Q: What does r2SCAN shifted to the HSE06 gap give for YTh3O8 (C2/m)?
A: The calculated blueshift of the absorption onset from the bandgap is 0.17 eV, the direct absorption edge (α = 10 μm⁻¹) is 2.20 eV and the limiting efficiency of a 0.5-micrometre-thick solar cell based on the direct absorption spectrum is 19.4 %.

Task: estimate the r2SCAN+rVV10 shifted to the HSE06 gap result for C$_{20}$H$_{16}$Cl$_{6}$N$_{4}$O$_{4}$ (P$\bar{1}$, no. 2).
Answer: calculated blueshift of the absorption onset from the bandgap 0.01 eV, direct absorption edge (α = 10 μm⁻¹) 2.55 eV, direct optical absorption coefficient α at λ = 589 nm 0.00 per μm and limiting efficiency of a 0.5-micrometre-thick solar cell based on the direct absorption spectrum 19.9 %

Q: What does r2SCAN shifted to the HSE06 gap give for Cd2Ge2AsP3 (C2)?
A: The calculated blueshift of the absorption onset from the bandgap is 0.22 eV, the direct absorption edge (α = 10 μm⁻¹) is 2.35 eV, the direct optical absorption coefficient α at λ = 589 nm is 5.0 per μm and the limiting efficiency of a 0.5-micrometre-thick solar cell based on the direct absorption spectrum is 27.7 %.

Task: estimate the r2SCAN+rVV10 shifted to the HSE06 gap result for Zr$_{6}$CI$_{14}$ (Cmce, no. 64).
Answer: calculated blueshift of the absorption onset from the bandgap 0.18 eV, direct absorption edge (α = 10 μm⁻¹) 1.67 eV, direct optical absorption coefficient α at λ = 589 nm 12 per μm and limiting efficiency of a 0.5-micrometre-thick solar cell based on the direct absorption spectrum 25.7 %

Q: What does r2SCAN+rVV10 shifted to the HSE06 gap give for Sr$_{6}$As$_{3}$P (P2$_{1}$/c, no. 14)?
A: The calculated blueshift of the absorption onset from the bandgap is 0.12 eV, the direct absorption edge (α = 10 μm⁻¹) is 2.27 eV, the direct optical absorption coefficient α at λ = 589 nm is 4.8 per μm and the limiting efficiency of a 0.5-micrometre-thick solar cell based on the direct absorption spectrum is 28.5 %.

Q: What does r2SCAN+rVV10 shifted to the HSE06 gap give for Na4ZnAs2 (R-3m)?
A: The calculated blueshift of the absorption onset from the bandgap is 0.65 eV, the direct absorption edge (α = 10 μm⁻¹) is 2.65 eV, the direct optical absorption coefficient α at λ = 589 nm is 2.9 per μm and the limiting efficiency of a 0.5-micrometre-thick solar cell based on the direct absorption spectrum is 16.9 %.

Task: estimate the r2SCAN shifted to the HSE06 gap result for Nb$_{2}$Co$_{2}$InBi (I$\bar{4}$2d, no. 122).
Answer: calculated blueshift of the absorption onset from the bandgap 0.28 eV, direct absorption edge (α = 10 μm⁻¹) 1.74 eV, direct optical absorption coefficient α at λ = 589 nm 67 per μm and limiting efficiency of a 0.5-micrometre-thick solar cell based on the direct absorption spectrum 26.3 %

Task: estimate the r2SCAN shifted to the HSE06 gap result for AgCuPu2O8 (P-1).
Answer: calculated blueshift of the absorption onset from the bandgap 0.00 eV, direct absorption edge (α = 10 μm⁻¹) 1.85 eV and limiting efficiency of a 0.5-micrometre-thick solar cell based on the direct absorption spectrum 26.3 %

Q: What does r2SCAN+U shifted to the HSE06 gap give for Ca2Cr2O7 (P-1)?
A: The calculated blueshift of the absorption onset from the bandgap is 0.13 eV, the direct absorption edge (α = 10 μm⁻¹) is 2.03 eV, the direct optical absorption coefficient α at λ = 589 nm is 11 per μm and the limiting efficiency of a 0.5-micrometre-thick solar cell based on the direct absorption spectrum is 20.7 %.

Task: estimate the r2SCAN shifted to the HSE06 gap result for ZnAlAsS (R3m, no. 160).
Answer: calculated blueshift of the absorption onset from the bandgap 0.58 eV, direct absorption edge (α = 10 μm⁻¹) 4.01 eV, direct optical absorption coefficient α at λ = 589 nm 0.00 per μm and limiting efficiency of a 0.5-micrometre-thick solar cell based on the direct absorption spectrum 8.4 %

Task: estimate the r2SCAN+rVV10 shifted to the HSE06 gap result for rubidium dichloroiodate (R$\bar{3}$m, no. 166).
Answer: calculated blueshift of the absorption onset from the bandgap 0.39 eV, direct absorption edge (α = 10 μm⁻¹) 5.14 eV, direct optical absorption coefficient α at λ = 589 nm 0.00 per μm and limiting efficiency of a 0.5-micrometre-thick solar cell based on the direct absorption spectrum 1.1 %

Task: estimate the r2SCAN shifted to the HSE06 gap result for YCuSe2 (P21/c).
Answer: calculated blueshift of the absorption onset from the bandgap 0.05 eV, direct absorption edge (α = 10 μm⁻¹) 2.52 eV, direct optical absorption coefficient α at λ = 589 nm 3.4 per μm and limiting efficiency of a 0.5-micrometre-thick solar cell based on the direct absorption spectrum 25.1 %

Task: estimate the r2SCAN shifted to the HSE06 gap result for Zn2SeS (P3m1).
Answer: calculated blueshift of the absorption onset from the bandgap 0.08 eV, direct absorption edge (α = 10 μm⁻¹) 4.19 eV, direct optical absorption coefficient α at λ = 589 nm 0.00 per μm and limiting efficiency of a 0.5-micrometre-thick solar cell based on the direct absorption spectrum 7.6 %

Q: What does r2SCAN+rVV10 shifted to the HSE06 gap give for CsAgInBr6 (C2)?
A: The calculated blueshift of the absorption onset from the bandgap is 0.07 eV, the direct absorption edge (α = 10 μm⁻¹) is 1.28 eV and the limiting efficiency of a 0.5-micrometre-thick solar cell based on the direct absorption spectrum is 21.1 %.

Task: estimate the r2SCAN+rVV10 shifted to the HSE06 gap result for Tl2RuBr2Cl4 (C2/m).
Answer: calculated blueshift of the absorption onset from the bandgap 0.28 eV, direct absorption edge (α = 10 μm⁻¹) 2.32 eV, direct optical absorption coefficient α at λ = 589 nm 3.7 per μm and limiting efficiency of a 0.5-micrometre-thick solar cell based on the direct absorption spectrum 19.9 %

Task: estimate the r2SCAN+rVV10 shifted to the HSE06 gap result for K$_{2}$UNp$_{2}$Se$_{6}$ (C2/m, no. 12).
Answer: calculated blueshift of the absorption onset from the bandgap 0.24 eV, direct absorption edge (α = 10 μm⁻¹) 2.00 eV, direct optical absorption coefficient α at λ = 589 nm 40 per μm and limiting efficiency of a 0.5-micrometre-thick solar cell based on the direct absorption spectrum 19.1 %